rutile (titanium(IV) oxide), point defect Os_Ti, net spin moment: 2 μB for charge 0, 1 μB for charge -1 by HISS (remark: depends on the cell's size; the host also self-traps holes; such values missed their lab check) → full width at half maximum of the emission band at 0 K for hole capture at charge -1 0.54 eV
baddeleyite-type hafnium(IV) oxide, Vac_O-Lu_Hf complex, 3-fold Hf-coordinated O site, mean distance 2.08 Å, total magnetic moment 0 μB for q = -1 and 1 μB for q = -2 by DD-r²SCAN (remark: the pair isn't bound at some charges; the host also self-traps holes; such values missed their lab check) → full width at half maximum of the emission band at 0 K for hole capture at charge -2 0.49 eV
alpha-Al2O3 in R-3c, Li on Al's site, net spin 2 μB at charge +2 and 1 μB at charge +1 by DD-r²SCAN (remark: such values missed their lab check) → emission FWHM at 0 K for electron capture in charge state +2 0.84 eV
bixbyite diindium trioxide, point defect Os_In, 6-fold O-coordinated In site, mean distance 2.18 Å, total magnetic moment 3 μB for q = +2 and 2 μB for q = +1 by DD-r²SCAN (remark: the host also self-traps holes; such values missed their lab check) → full width at half maximum of the emission band at 0 K for hole capture at charge +1 0.48 eV
hafnium zirconate in Pc, #7, point defect S_O, O site, 2 Hf + 1 Zr neighbours at a mean 2.11 Å, net moment 0 μB at charge +4 and 1 μB at charge +3, metastable form at charge +4 by DFT-HSE06 (remark: it has rearranged away from the named sites; one charge is never the lowest (negative U); such values missed their lab check) → emission FWHM at 0 K for electron capture in charge state +4 0.56 eV
h-boron nitride in P6_3/mmc, #194, point defect Al_B, net spin moment: 1 μB for charge -1, 0 μB for charge -2 by DD-r²SCAN (remark: one charge is never the lowest (negative U); such values missed their lab check) → full width at half maximum of the emission band at 0 K for hole capture at charge -2 0.63 eV
4H-carborundum, O_i-C_i complex, net spin moment: 1 μB for charge -1, 0 μB for charge -2 by DD-r²SCAN (remark: such values missed their lab check) → full width at half maximum of the emission band at 0 K for hole capture at charge -2 0.36 eV
sinoite (disilicon dinitride oxide), point defect Mn_Si, net spin moment: 4 μB for charge -1, 5 μB for charge -2 by DD-r²SCAN (remark: such values missed their lab check) → emission FWHM at 0 K for electron capture in charge state -1 0.61 eV, full width at half maximum of the emission band at 0 K for hole capture at charge -2 0.59 eV
quartz (silicon(IV) oxide) in P3_221, #154, F_O-C_Si complex, spin magnetic moments of 0 and 1 μB in charge states +1 and 0, respectively, metastable in charge state +1 by DD-r²SCAN (remark: it has rearranged away from the named sites; such values missed their lab check) → emission FWHM at 0 K for electron capture in charge state +1 0.62 eV, full width at half maximum of the emission band at 0 K for hole capture at charge 0 1.00 eV
cubic gallium monoarsenide, point defect Ga_As, net spin moment: 1 μB for charge -1, 0 μB for charge -2 by HISS (remark: such values missed their lab check) → emission FWHM at 0 K for electron capture in charge state -1 0.20 eV, full width at half maximum of the emission band at 0 K for hole capture at charge -2 0.15 eV
beta-Si3N4 in P63/m, C on N's site next to a vacancy of N, on the N site with 3 Si neighbours at a mean 1.73 Å and the N site with 3 Si neighbours at a mean 1.74 Å, net spin 0 μB at charge +2 and 1 μB at charge +1, in a metastable form at charge +1 by DFT-HSE06 (remark: one charge is never the lowest (negative U); such values missed their lab check) → emission FWHM at 0 K for electron capture in charge state +2 0.61 eV
wurtzite GaN in P63mc, Sn on Ga's site next to interstitial H, net spin 1 μB at charge +1 and 0 μB at charge 0, in a metastable form at charge 0 by DFT-r2SCAN (remark: one charge is never the lowest (negative U); such values missed their lab check) → full width at half maximum of the emission band at 0 K for hole capture at charge 0 0.42 eV
cubic yttria in Ia-3, #206, Mn incorporated on the Y sublattice, at the Y site with 6 O neighbors (average distance 2.28 Å), spin moment 4 μB in the 0 charge state and 5 μB in the -1 charge state by DD-r²SCAN (remark: such values missed their lab check) → emission FWHM at 0 K for electron capture in charge state 0 0.71 eV
rutile GeO2 in P42/mnm, vacancy of O, net spin 1 μB at charge +1 and 0 μB at charge 0 by DFT-HSE06 (remark: one charge is never the lowest (negative U); such values missed their lab check) → full width at half maximum of the emission band at 0 K for hole capture at charge 0 0.62 eV
zircon-type hafnium(IV) silicate, point defect Ge_Hf, net spin moment: 1 μB for charge -1, 0 μB for charge -2 by DFT-r2SCAN (remark: one charge is never the lowest (negative U); such values missed their lab check) → emission FWHM at 0 K for electron capture in charge state -1 0.62 eV, full width at half maximum of the emission band at 0 K for hole capture at charge -2 0.51 eV
InGaZnO4 in P2/m, Si on Ga's site next to a vacancy of Ga, with its cations ordered, net spin 1 μB at charge -1 and 0 μB at charge -2, in a metastable form at charge -1 by DFT-HSE06 (remark: one charge is never the lowest (negative U); such values missed their lab check) → full width at half maximum of the emission band at 0 K for hole capture at charge -2 0.36 eV
c-elemental silicon, Sn_Si-N_Si complex, net spin moment: 1 μB for charge 0, 0 μB for charge -1 by HISS (remark: such values missed their lab check) → full width at half maximum of the emission band at 0 K for hole capture at charge -1 0.18 eV
hexagonal lanthanum sesquioxide in P-3m1, #164, point defect Co_La, net spin moment: 5 μB for charge +1, 4 μB for charge 0 by DFT-r2SCAN (remark: such values missed their lab check) → emission FWHM at 0 K for electron capture in charge state +1 0.46 eV
carbon in Fd-3m, #227, Vac_C-Mg_C complex, spin magnetic moments of 0 and 1 μB in charge states 0 and -1, respectively, metastable in charge state -1 by HISS (remark: may be a broken-symmetry spin state; such values missed their lab check) → emission FWHM at 0 K for electron capture in charge state 0 0.30 eV, full width at half maximum of the emission band at 0 K for hole capture at charge -1 0.30 eV
beta-gallium sesquioxide in C2/m, #12, H_i-C_O complex, O site in a shell of 3 Ga, mean radius 1.91 Å, charge states +3 and +2 with net moments of 0 μB and 1 μB respectively, the +3 state being metastable by HISS (remark: it has rearranged away from the named sites; one charge is never the lowest (negative U); the host also self-traps holes; such values missed their lab check) → full width at half maximum of the emission band at 0 K for hole capture at charge +2 0.60 eV
diamond-cubic germanium, S_Ge-C_Ge complex, net spin moment: 1 μB for charge +1, 0 μB for charge 0 by DD-r²SCAN (remark: such values missed their lab check) → emission FWHM at 0 K for electron capture in charge state +1 0.11 eV, full width at half maximum of the emission band at 0 K for hole capture at charge 0 0.10 eV
tetragonal rutile tin(IV) oxide, vanadium replacing tin, net spin moment: 1 μB for charge 0, 2 μB for charge -1 by DFT-HSE06 (remark: such values missed their lab check) → full width at half maximum of the emission band at 0 K for hole capture at charge -1 0.58 eV
2H-tungsten(IV) selenide, point defect N_Se, net spin moment: 1 μB for charge 0, 0 μB for charge -1 by DFT-r2SCAN (remark: such values missed their lab check) → emission FWHM at 0 K for electron capture in charge state 0 0.05 eV, full width at half maximum of the emission band at 0 K for hole capture at charge -1 0.05 eV
zinc-blende gallium monophosphide, point defect Nb_Ga, net spin moment: 2 μB for charge 0, 1 μB for charge -1 by DD-r²SCAN (remark: the spin is unsure; such values missed their lab check) → full width at half maximum of the emission band at 0 K for hole capture at charge -1 0.12 eV
monoclinic zirconium(IV) oxide, point defect C_i, spin magnetic moments of 1 and 0 μB in charge states +3 and +2, respectively, metastable in charge state +2 by HISS (remark: one charge is never the lowest (negative U); the host also self-traps holes; such values missed their lab check) → full width at half maximum of the emission band at 0 K for hole capture at charge +2 0.74 eV